DFT results

formula  space group  method  remark  heat of formation [eV per atom]
Y4Si3Ge  Cm  MS1  -  -0.84
Na₂RbS₃SbSe  Cm, No. 8  DFT (PBEsol)  -  -0.81
CdNS3  R-3  r2SCAN meta-GGA  doubtful: it includes the strain energy of another functional's geometry  0.14
Au₂Hf₃  I4/mmm, No. 139  DFT (PBEsol)  -  -0.40
Ba2Sc2P2N  I4/mmm  SevenNet-l3i5 (machine-learned potential)  -  -1.40
CsInO₂  R3̄m, No. 166  DFT (PBEsol)  -  -1.53
As₄CdIn₂Sn  I4̄2m, No. 121  HSE06 hybrid DFT  -  -0.28
InPd₂Sn  P4/mmm, No. 123  r2SCAN meta-GGA  -  -0.45
Mg₂Se₄TeZn₃  R3m, No. 160  HSE06 hybrid DFT  -  -0.98
Ga₂MgN₄Pb  I4̄2m, No. 121  DFT-LDA  doubtful: it includes the strain energy of another functional's geometry  -0.40
GaMgRhTi  F4̄3m, No. 216  PET-OMat-S+D3(BJ) (machine-learned potential)  -  -0.55
Ge₂HfNi₂  I4/mmm, No. 139  MACE-MPA-0 (machine-learned potential)  -  -0.49
Mo₂V₃  R3̄m, No. 166  AM05  -  -0.11
Al₂GaTi  I4/mmm, No. 139  SCAN  -  -0.47
CNTa₂  P3̄m1, No. 164  SevenNet-l3i5 (machine-learned potential)  -  -0.54
Mg6IrPd2  P-3m1  r2SCAN meta-GGA  -  -0.41
Ge₄OS₇  P1, No. 1  DFT (PBEsol)  -  -0.43
AsCsKMg₂Sb  Imm2, No. 44  mBEEF  -  -0.70
Ag₂Au₄Y  I4/mmm, No. 139  r2SCAN meta-GGA  -  -0.42
GeInO₃  P3̄1m, No. 162  HSE06 hybrid DFT  -  -1.53
BLaS₃  C2/m, No. 12  r²SCAN+D3(BJ)-ATM+SOC  -  -1.55
InS₂Sc  R3̄m, No. 166  MS2  doubtful: it includes the strain energy of another functional's geometry  -1.41
Ru₃Si₄W  R3, No. 146  RPA@r²SCAN  -  -0.43
O₈SbV₂Y  P2, No. 3  DFT (PBEsol)  -  -2.42